Calculated properties

Compound; Case; Functional; Remark; q_Bader(TS) summed over the atoms from the gas [e]; Summed Bader partial charge of the atoms supplied by the gas (after reaction, before product desorption) [e]
amorphous SiO2 surface bearing 4.1 OH per square nanometer; "etch step (*O)2Si(OH)2 + H3PO4(g) → (*O)Si(OH)2(OPO(OH)2) + *OH (H3PO4 breaking the Si-O back bond; once the site has reacted with 1 H2O), at the Si that starts bonded to O at 1.61, O at 1.63, O at 1.63 and O at 1.63 Å, whose 1.63 Å bond breaks, 1.45 nm² cell"; r2SCAN+rVV10; "one patch of a glass that a learned potential made; one site of one small amorphous model; the surface is metastable, as it has a lower form; charges from the smooth valence density"; -0.06; -0.10